Formula & Space group & Functional & Result \\
\hline
indium(III) selenide & No. 167 & r2SCAN+rVV10 & V_zz(In) 2.55 ×10²¹ V/m²; In-site field-gradient asymmetry parameter 0.00; magnitude of the In quadrupole coupling constant 47.5 MHz; frequency of the uppermost In NQR line 7.92 MHz; V_zz(Se) -11.3 ×10²¹ V/m²; Se-site field-gradient asymmetry parameter 0.65 \\
InUI6 & No. 12 & r2SCAN+rVV10 & unscreened plasma frequency 0.79 eV; square root of the mean-square Fermi velocity 1.91 ×10⁵ m/s; ρλ 203 ×10⁻¹⁶ Ω m²; ħω_p,min 0.19 eV; maximum plasma frequency 1.06 eV; product of bulk resistivity and mean free path (ρ_0λ) along the optimal axis 119 ×10⁻¹⁶ Ω m² \\